[LDA] CrN [I4/mmm, tetragonal], (001) biaxial strain, ε = -2.4%: maximum local spin moment = 1.397 μ_B, elastic strain energy = 25.27 meV per atom, average in-plane stress (tensile positive) = -21.59 GPa; vs measured: unstrained CrN (NaCl type): ordered moment 2.4 μB (for Cr, low temperature, neutron diffraction)
[r2SCAN] NbWS2Te2, two-dimensional (2D) nanosheet (remark: doubtful): work function φ = 5.71 eV
[PBE] CaGa4O7 [C2/c, monoclinic], uniaxial strain ε = -1% along [001]: maximum first-shell Ga–neighbour separation r_max = 1.910 Å, ⟨ε⊥⟩ = 0.289 %
[PET-OMat-S (machine-learned potential)] In3GaN4 [Amm2, orthorhombic]: ΔEf = -0.06 eV atom⁻¹
[r2SCAN] Pb3HfZr2O9 [P3m1, trigonal]: lattice parameter a = 5.878 Å, lattice parameter c = 7.303 Å, density ρ = 8.559 g/cm^3, mean nearest-neighbour (NN) spacing = 2.112 Å
[PBE] Ta3C2 [R3m]: computed band gap = 0.00 eV
[RPBE+D3] β-Sn3N4 (remark: doubtful: the gap is so narrow that the bands may be inverted): mh* (harmonic average over directions) = 2.492 mₑ
[PET-OMat-S (machine-learned potential)] TaWSi2C4 [P3m1]: lowest zone-centre optic mode frequency (negative when imaginary) = 72.04 cm-1
[LDA] Sr2HfSiO6 [Fm-3m, cubic] (remark: doubtful: it includes the strain energy of another functional's geometry): ΔEf = -3.59 eV atom⁻¹
[optB88-vdW] Fe5Ni3 [Cmmm, orthorhombic], under biaxial strain of +2.4% in the (100) plane, other dimensions fixed: electronic density of states near the Fermi level (within about 0.2 eV) = 1.129 states/eV per atom, spin polarisation in the vicinity of the Fermi level = -7.73 %, maximum local spin moment = 2.334 μ_B
[r2SCAN+rVV10] YSc2In2N5 [Cm, monoclinic], (001) biaxial strain, ε = +1%: conduction-band effective mass = 0.49 mₑ
[PET-OMat-S+D3(BJ) (machine-learned potential)] HfSeS [P-3m1, trigonal], (0001) biaxial strain, ε = -4.5%: elastic strain energy = 45.41 meV per atom, average in-plane stress (tensile positive) = -7.533 GPa
[GFN1-xTB (tight binding)] 2H-SiC [P63mc], started as wurtzite: total energy with respect to the P63mc structure (form 1) = 30.19 meV per atom
[PBE] Cu3In [Pm-3m, cubic], in the unit cell of Cu3Ge: C44 = 92.69 GPa, polycrystalline Poisson's ratio ν (Hill average) = 0.365, longitudinal wave velocity of the polycrystalline aggregate = 5.151 km/s, speed of sound (shear waves, polycrystal) = 2.376 km/s, Debye temperature from elastic constants = 339.5 K
[MS2] zincblende GaSb [F-43m, cubic]: mean atomic volume = 28.5 Å³/atom
[PET-OMat-S (machine-learned potential)] Sn2GeSi5 [Cmm2, orthorhombic]: arithmetic mean of the Voigt and Reuss shear moduli = 40.99 GPa, Hill Young's modulus EH = 101.8 GPa, polycrystalline Poisson's ratio ν (Hill average) = 0.241, theoretical Vickers hardness (Hv, empirical model) = 6.189 GPa, longitudinal wave velocity of the polycrystalline aggregate = 5.581 km/s, speed of sound (shear waves, polycrystal) = 3.260 km/s